We ran HSE06 on silicon on the hafnium site next to titanium on the hafnium site in m-HfO2 (in its lowest form at each charge) (remark: the spin is unsure; not checked against measurements) and found that its lowest principal value of the force dipole tensor at defect charge q = -2, Fermi level at the top of the valence band (positive when it dilates the crystal) is -4.4 eV, its P_2 (principal elastic dipole components ordered P_1 ≤ P_2 ≤ P_3, positive = expansive), q = -2, E_F = E_VBM is 0.5 eV and its highest principal component of the elastic dipole tensor, P_max (charge state -2, Fermi level at the valence band maximum, positive for expansion of the host) is 9.6 eV.
When chlorine on the carbon site next to titanium on the silicon site in 4H-SiC in #186 (in its lowest form at each charge) is calculated with r²SCAN (remark: the spin is unsure; not checked against measurements), the lowest principal value of the force dipole tensor at defect charge q = +1, Fermi level at the top of the valence band (positive when it dilates the crystal) is 10.1 eV, the P_2 (principal elastic dipole components ordered P_1 ≤ P_2 ≤ P_3, positive = expansive), q = +1, E_F = E_VBM is 28.9 eV and the highest principal component of the elastic dipole tensor, P_max (charge state +1, Fermi level at the valence band maximum, positive for expansion of the host) is 32.4 eV.